{"compound": "PtRhSr4", "space_group": "#15", "method": "DFT-r2SCAN", "bulk modulus B_0 [GPa]": 31}
{"compound": "Mg3O5Si", "space_group": "#186", "method": "DFT-r2SCAN", "bulk modulus B_0 [GPa]": 132}
{"compound": "CdFeO4", "space_group": "P2/c", "method": "DFT-r2SCAN", "bulk modulus B_0 [GPa]": 125}
{"compound": "As3Rb4", "space_group": "#63", "method": "r²SCAN+rVV10", "bulk modulus B_0 [GPa]": 17}
{"compound": "BaGeLi2Te4", "space_group": "#121", "method": "DFT-r2SCAN", "bulk modulus B_0 [GPa]": 27}
{"compound": "Bi3O7Sb", "space_group": "#63", "method": "DFT-r2SCAN", "bulk modulus B_0 [GPa]": 142}
{"compound": "CaO3Te", "space_group": "#4", "method": "DFT-r2SCAN", "bulk modulus B_0 [GPa]": 29}
{"compound": "NTa3Zn3", "space_group": "#227", "method": "DFT-r2SCAN", "bulk modulus B_0 [GPa]": 203}
{"compound": "Tc2ZnZr3", "space_group": "#123", "method": "DFT-r2SCAN", "bulk modulus B_0 [GPa]": 144}
{"compound": "Co4Ga11Zn", "space_group": "#10", "method": "DFT-r2SCAN", "bulk modulus B_0 [GPa]": 114}
{"compound": "K2SnSe3", "space_group": "P-1", "method": "DFT-r2SCAN", "bulk modulus B_0 [GPa]": 15}
{"compound": "LaMoN3", "space_group": "#15", "method": "DFT-r2SCAN", "bulk modulus B_0 [GPa]": 91}